| Formula | Symmetry | System | Method | Remark | Result |
|---|---|---|---|---|---|
| monoclinic K3AlO3 | C2/m, #12 | neutral aluminum-site vacancy (VAl), 28-atom cell | r2SCAN+rVV10 | - | net spin moment of the cell 3 μB; largest spin moment on one atom 0.912 μB |
| Y2Sc5InN8 | R3m | neutral Sc vacancy (site 2 of 5), 48-atom cell | PBEsol | doubtful: the moment doesn't fit the electron count, so bands are partly filled on this k-mesh | net spin moment of the cell 1.625 μB; largest spin moment on one atom 0.254 μB |
| tetragonal VNbW2O10 | P4mm, #99 | neutral oxygen-site vacancy (v_O) (next to 1 Nb and 1 W), 28-atom cell | r2SCAN | - | net spin moment of the cell 1.996 μB; largest spin moment on one atom 0.703 μB |
| orthorhombic MgSiN2 | - | sodium-on-magnesium substitution (NaMg), 1 in 8 | TPSS | - | net spin moment of the cell 0.999 μB; largest spin moment on one atom 0.234 μB |
| NaScIn2Cl6 | R3 | Hg substituting for In (site 2 of 2), 1 in 8 | LDA | - | net spin moment of the cell 1 μB; largest spin moment on one atom 0.597 μB |
| rhombohedral TiCoPtAl | R3m, #160 | nickel-on-platinum substitution (NiPt), 1 in 8 | r2SCAN | - | net spin moment of the cell 0.000 μB; largest spin moment on one atom 1.694 μB |
| monoclinic Mg3Cd4S6Se | Cm, #8 | arsenic-on-sulfur substitution (AsS) (site 2 of 6), 1 in 12 | BLYP | - | net spin moment of the cell 1.003 μB; largest spin moment on one atom 0.308 μB |
| rhombohedral CsSbCl6 | R-3, #148 | neutral chlorine-site vacancy (VCl), 32-atom cell | rSCAN | - | net spin moment of the cell 1 μB; largest spin moment on one atom 0.201 μB |
| trigonal AgAlS2 | P3m1, #156 | chromium-on-silver substitution (CrAg), 1 in 9 | r2SCAN+rVV10 | - | net spin moment of the cell 5 μB; largest spin moment on one atom 3.970 μB |
| monoclinic InAlS3 | C2/m, #12 | neutral aluminum self-interstitial (Al_i), 30-atom cell | mBEEF | - | net spin moment of the cell 0.999 μB; largest spin moment on one atom 0.153 μB |
| cubic Rb2PdH6 | Fm-3m, #225 | strontium-on-rubidium substitution (SrRb), 1 in 8 | r2SCAN | doubtful | net spin moment of the cell 0.072 μB; largest spin moment on one atom 0.004 μB |
| trigonal SnPtS4 | P3m1, #156 | phosphorus-on-sulfur substitution (PS) (site 2 of 4), 1 in 16 | rev-vdW-DF2 | doubtful: the moment doesn't fit the electron count, so bands are partly filled on this k-mesh | net spin moment of the cell 0.876 μB; largest spin moment on one atom 0.146 μB |
| m-LaNbO4 | - | phosphorus-on-oxygen substitution (PO) (site 2 of 2), 1 in 16 | LDA | - | net spin moment of the cell 1 μB; largest spin moment on one atom 0.297 μB |
| alpha-CuP2O4H4 | - | silicon-on-phosphorus substitution (SiP), 25% Si | AK13 | - | net spin moment of the cell 1 μB; largest spin moment on one atom 0.714 μB |
| orthorhombic Ca2CdAs2 | Cmc21, #36 | neutral arsenic-site vacancy (VAs) (8-fold site), 30-atom cell | rev-vdW-DF2 | doubtful: the moment doesn't fit the electron count, so bands are partly filled on this k-mesh | net spin moment of the cell 0.857 μB; largest spin moment on one atom 0.063 μB |
| orthorhombic NaAuO2 | Cmcm, #63 | nickel-on-gold substitution (NiAu), 1 in 8 | PBEsol+U | - | net spin moment of the cell 0.999 μB; largest spin moment on one atom 0.940 μB |
| triclinic Fe3Al2Si3 | P-1, #2 | zirconium-on-aluminum substitution (ZrAl) (13-fold site), 1 in 8 | r2SCAN+rVV10 | doubtful | net spin moment of the cell 1 μB; largest spin moment on one atom 1.044 μB |
| monoclinic InCrGaF6 | C2, #5 | neutral interstitial hydrogen (H_i), 27-atom cell | r2SCAN+rVV10 | - | net spin moment of the cell 11 μB; largest spin moment on one atom 3.268 μB |
| wadsleyite (Mg2SiO4) | - | bismuth-on-magnesium substitution (BiMg) (site 1 of 3), 1 in 8 | MS-PBEl | - | net spin moment of the cell 0.999 μB; largest spin moment on one atom 0.374 μB |
| scheelite-type LuVO4 | I41/a | Ba substituting for Lu, 1 in 4 | AM05 | - | net spin moment of the cell 0.960 μB; largest spin moment on one atom 0.221 μB |
| Mo3VTe8 | P-6m2 | neutral Te vacancy (site 3 of 4), 36-atom cell | vdW-DF-cx | doubtful: the moment doesn't fit the electron count, so bands are partly filled on this k-mesh | net spin moment of the cell 4.626 μB; largest spin moment on one atom 0.917 μB |
| 8H-ZnS | P63mc, #186 | iodine-on-sulfur substitution (IS) (site 4 of 4), 12.5% I | r2SCAN+D3(BJ) | - | net spin moment of the cell 0.916 μB; largest spin moment on one atom 0.228 μB |
| triclinic MoTlOI4 | P1, #1 | neutral iodine on the thallium site (ITl), 28-atom cell | r2SCAN | not the ground state | net spin moment of the cell 2 μB; largest spin moment on one atom 0.653 μB |
| orthorhombic ordered Mg0.75Hg0.25S | Cmmm, #65 | phosphorus-on-sulfur substitution (PS) (next to 2 Hg and 4 Mg), 1 in 16 | PBEsol | doubtful | net spin moment of the cell 0.184 μB; largest spin moment on one atom 0.038 μB |
| orthorhombic Ni5Si | Cmmm, #65 | neutral interstitial nitrogen (N_i), 36-atom cell | HSE06 | doubtful | net spin moment of the cell 16.87 μB |
| rock-salt SnSe | Fm-3m | Re substituting for Sn, 1 in 16 | LDA | doubtful: the moment doesn't fit the electron count, so bands are partly filled on this k-mesh | net spin moment of the cell 1.444 μB; largest spin moment on one atom 0.728 μB |
| triclinic ordered Mg0.4Cd0.4Hg0.2S | P1, #1 | copper-on-magnesium substitution (CuMg) (site 2 of 2), 1 in 6 | LDA | doubtful | net spin moment of the cell 0.140 μB; largest spin moment on one atom 0.045 μB |
| cristobalite-like GeSe2 | I-42d, #122 | rhenium-on-germanium substitution (ReGe), 1 in 10 | PBEsol+SOC | - | net spin moment of the cell 0.950 μB; largest spin moment on one atom 0.470 μB; largest orbital moment on one atom, in size 0.004 μB |
| davemaoite (CaSiO3) | Pm-3m, #221 | tantalum-on-calcium substitution (TaCa), 1 in 8 | PBEsol | - | net spin moment of the cell 2.919 μB; largest spin moment on one atom 1.753 μB |
| Ga3NAs2 | Pmm2 | neutral N vacancy, 24-atom cell | PBEsol | doubtful | net spin moment of the cell 0.332 μB; largest spin moment on one atom 0.032 μB |
| rhombohedral Rb4PbBr6 | R-3c, #167 | selenium-on-bromine substitution (SeBr), 4.17% Se | r2SCAN | - | net spin moment of the cell 1 μB; largest spin moment on one atom 0.401 μB |
| Al2PAs | C2 | neutral P vacancy (site 1 of 3), 36-atom cell | r2SCAN | - | net spin moment of the cell 0.998 μB; largest spin moment on one atom 0.049 μB |